HSE predicts that a Ti_{Hf}-V_{O} pair in monoclinic HfO2 (P21/c) (O sublattice position coordinated by 3 Hf atoms, mean separation 2.08 Å, total spin magnetization 0 μB (charge state +2), 1 μB (charge state +1)) (remark: such values missed their lab check) has a free-to-bound emission linewidth at 0 K (electron capture in charge state +2) of 0.57 eV.
RPBE//rev-vdW-DF2 gives the dissociation of adsorbed Al(CH3)2Cl into adsorbed Al(CH3)2 and Cl on the O-covered, Al-terminated RuAl(100) surface (16.7 O nm⁻²) (1.07 nm² of surface per periodic cell) (remark: the layer has a lower arrangement that the search missed; the surface itself rearranges; counts from the reactant's rearranged layer; any barrier to entering the layer is left out) an Ea,app (from the gas-phase reactant) of -1.29 eV.
RPBE predicts that nickel segregated at the Ru(0001)∥Ta-terminated WC-type TaN(0001) coincidence interface (1 solute per 1.01 nm², 16:13 surface unit cell match, twist angle 13.9°, TaN strain 2.2% and 2.2%) (remark: not checked against measurements; an idealized interface, with no sites tried inside the TaN) has an impurity segregation energy from substitutional solution in bulk ruthenium, energetically most favourable site (negative if bound) of -0.64 eV.
harmonic transition-state theory on r2SCAN+rVV10//rev-vdW-DF2 gives the reaction Ta(CH3NCH2)(N(CH3)2)4* → Ta(N(CH3)2)4* + CH3NCH2* on N-terminated ε-TaN(10-11) (remark: the same calculation in rev-vdW-DF2 missed its lab check on barriers) a log10 of the forward rate constant in s⁻¹ at 200 °C of 10.4, a log10 of the forward rate constant in s⁻¹ at 300 °C of 10.9, a log10 of the forward rate constant in s⁻¹ at 400 °C of 11.2 and a log10 of the reverse reaction rate per site in s⁻¹ at unit coverages and 300 °C of -9.0.
r2SCAN with a full core hole gives an O atom (neighbours Zn at 1.90 Å (which has 3 O), Zn at 1.91 Å (3 O), Zn at 1.98 Å (5 O), In at 2.23 Å (5 O); 3.08 Å from the defect) at an O vacancy (charge +2; the missing O was bonded to 4 Zn; nearest metals Zn at 2.5 Å, Zn at 2.6 Å, Zn at 2.6 Å, Zn at 2.9 Å and Zn at 3.0 Å) in In-Ga-Zn oxide (amorphous, 5:1:6 metal atomic ratio) (1 eV line broadening, absolute energy scale set by the measured peak of ZnO) (remark: not checked against measurements; a learned potential made the glass) an O K-edge absorption cross section at the 1st of 4 peaks of 0.94 Mb, an O K-edge XANES peak height (absolute cross section, 2nd of 4 peaks) of 0.89 Mb, an O K-edge absorption cross section at the 3rd of 4 peaks of 0.71 Mb and an oxygen K-edge X-ray absorption cross section at peak 4 of 4 of 0.52 Mb.
GGA-PBEsol gives Cr_{i} in 4H-SiC (ground-state configuration along the migration path) (remark: not checked against measurements) a relaxation volume in charge state +1 with the Fermi level at the valence band maximum of 7.3 Å³ and a V_rel (q = +1, EF = CBM) of 7.5 Å³.
r2SCAN+rVV10 gives the ligand transfer Cl* + BBr3 → Br* + BClBr2, which hands Br to a top Cu atom (originally bonded to 3 Cl) on CuCl(110) (1.60 nm² cell) (remark: not checked against measurements; the whole slab distorted, so it may not be the real surface) a ΔE_ads before reaction (negative if bound) of -0.62 eV, a reaction energy from the separated reactants to the adsorbed products, before desorption of -0.12 eV and a ΔEr between separated reactants and separated products, surface in its lowest-lying structure found of -0.35 eV.
HSE06 ΔSCF on r2SCAN+rVV10 geometries gives an N atom (in C6H18N3Ta; bonded to 2 C and Ta; one of 3 alike) of the adsorbed product of the step O-Ta(NMe2)4* + H → O-Ta(NMe2)3* + HNMe2 (earlier: Ta(NMe2)5 binds at O-H and loses NMe2 as HNMe2) on low-cristobalite SiO2 (101) facet terminated by single silanols at 4.9/nm² (adsorption density 0.61 nm⁻²) (remark: not checked against measurements; the product may have lower forms) a N 1s BE shift, ref. N bonded to 2 C and Ta in gaseous Ta(NMe2)5, averaged over 5 such atoms of 0.85 eV.
RPBE//rev-vdW-DF2 predicts that the conversion of adsorbed Rh(acac)3 into adsorbed Rh(acac)2 plus adsorbed acac on Rh(111) covered beforehand with 5.7 CO per nm² (1.57 nm² cell, acac: acetylacetonate) (remark: the saddle has no imaginary mode on a rigid slab; DFT didn't follow the whole path; the clean surface's value is doubtful) has an ETS(covered) − ETS(clean), both relative to the gas phase of 1.60 eV.
rev-vdW-DF2 predicts that the formation of solid Ti5Si3 via 5 TiI4(g) + 23 SiCl4(g) + 16 H2(g) → Ti5Si3(s) + 20 SiCl3I(g) + 32 HCl(g) (remark: this method missed its lab check, putting depositions too far uphill) has a reaction energy (electronic) of 28.23 eV, a free energy change of the reaction at 200 °C, 1 bar of each gas of 21.03 eV, a free energy change of the reaction at 300 °C, 1 bar of each gas of 19.52 eV and a free energy change of the reaction at 400 °C, 1 bar of each gas of 18.02 eV.
r2SCAN+rVV10 predicts that the reaction Si-C + HBr → Si-Br + H-C of one molecule with one Si-C bond in amorphous Si-O-C network in which 9% of the atoms are C and none are H (model stoichiometry Si42C10O64) (at one 1.97 Å bond picked for a low transition state, with the attacked Si bonded to 2 O and 2 C, and the leaving C to 4 Si at angles of 84°, 104° and 129° to the bond, in the product) (remark: the glass is a bond-switching model) has an interatomic distance from the attacked Si center to the leaving-group C of 3.10 Å, a d(Si–Br) between the attacked atom and the Br from the molecule of 2.35 Å, a Br(molecule)–H(transferred) distance of 2.19 Å and a r(leaving C···transferred H) of 1.10 Å.
r2SCAN with a full core hole gives the mean spectrum of 8 random O atoms in In-Ga-Zn oxide (amorphous, 4:2:3 metal atomic ratio) (quenched, defect-free, sample ID 5, 1 eV broadening applied, energy calibrant: measured ZnO peak) (remark: not checked against measurements; a learned potential made the glass) an O K-edge absorption cross section at the 1st of 3 peaks of 0.94 Mb, an O K-edge XANES peak height (absolute cross section, 2nd of 3 peaks) of 0.84 Mb and an O K-edge absorption cross section at the 3rd of 3 peaks of 0.73 Mb.